Simulation summary

FeInAs2O8 (I-4m2) was studied in r2SCAN+U, where its electric field gradient Vzz at Fe equals 0.54 ×10²¹ V/m², its Fe quadrupolar asymmetry parameter ηQ equals 0.02, its electric field gradient Vzz at In equals 4.73 ×10²¹ V/m², its In quadrupolar asymmetry parameter ηQ equals 0.00, its In quadrupolar coupling magnitude equals 88.4 MHz and its highest-frequency In NQR line equals 14.7 MHz.